{"formula": "isolated Ir_ad on Cu(110) (biaxial tension, ε = 3%)", "xc": "PBEsol", "remark": "the same calculation in r2SCAN+rVV10 missed its lab check on metal adatoms; the adatom is metastable, as it's lower once it enters or rearranges the surface", "ΔE_ads from the free atom (negative = exothermic) [eV]": -6.305}